When an Al–H defect pair (Al_Zn–H_i) in zinc monoselenide (ZnSe) is calculated with HSE06 (remark: shallow levels aren't counted), the max. stable charge state is 2 e and the q_min (most negative stable charge) is 0 e.

We ran HSE06 on a Mg–vacancy defect pair (Mg_Si–Vac_C) in 4H-carborundum (space group P63mc) (remark: shallow levels aren't counted) and found that its max. stable charge state is 1 e and its q_min (most negative stable charge) is -2 e.

When a vacancy–H defect pair (Vac_O–H_i) in alpha-beryllium monoxide is calculated with HSE06 (remark: shallow levels aren't counted), the max. stable charge state is 3 e and the q_min (most negative stable charge) is -3 e.

When an O vacancy defect (Vac_O) in beta-gallia is calculated with HSE06 (remark: shallow levels aren't counted), the max. stable charge state is 2 e and the q_min (most negative stable charge) is 0 e.

We ran HSE06 on a Si–vacancy defect pair (Si_Ga–Vac_In) in monoclinic indium gallium zinc oxide (InGaZnO4) (space group P2/m) (long-range-ordered alloy) (remark: Si_Ga–v_In(+2) can rearrange into a lower defect; the host may rearrange around Si_Ga–v_In(+2); a lower state of Si_Ga–v_In(+2) may be missing; Si_Ga–v_In can rearrange into a lower defect; shallow levels aren't counted) and found that its max. stable charge state is 2 e.

We ran HSE06 on a Si–vacancy defect pair (Si_Al–Vac_Al) in alpha-aluminium oxide (space group R-3c) (remark: Si_Al–v_Al(+3) can rearrange into a lower defect; the host may rearrange around Si_Al–v_Al(+3); Si_Al–v_Al can rearrange into a lower defect; shallow levels aren't counted) and found that its max. stable charge state is 3 e.

We ran HSE06 on a Ga–vacancy defect pair (Ga_Sn–Vac_O) in alpha-tin(II) oxide (remark: shallow levels aren't counted) and found that its max. stable charge state is 1 e and its q_min (most negative stable charge) is -1 e.

When S on O's site next to interstitial O in monoclinic HfO2 (space group P21/c) is calculated with HSE06 (remark: S_O–O_i(+6) has rearranged away from the named sites; S_O–O_i(+6) may not be converged; shallow levels aren't counted), the max. stable charge state is 6 e.

We ran HSE06 on a Ge–N defect pair (Ge_Ga–N_i) in gallium mononitride (GaN) (remark: shallow levels aren't counted) and found that its max. stable charge state is 2 e and its q_min (most negative stable charge) is 0 e.

We ran HSE06 on a vacancy–vacancy defect pair (Vac_Al–Vac_As) in aluminium arsenide (AlAs) (remark: shallow levels aren't counted) and found that its max. stable charge state is 2 e and its q_min (most negative stable charge) is -2 e.

When a Hf–Hf defect pair (Hf_Y–Hf_Y) in cubic yttrium(III) oxide is calculated with HSE06 (remark: shallow levels aren't counted), the max. stable charge state is 2 e and the q_min (most negative stable charge) is -1 e.

We ran HSE06 on a S–vacancy defect pair (S_O–Vac_Zn) in zinc monoxide (ZnO) (remark: S_O–v_Zn(+4) can rearrange into a lower defect; S_O–v_Zn(+4) may not be converged; S_O–v_Zn can rearrange into a lower defect; shallow levels aren't counted) and found that its max. stable charge state is 4 e.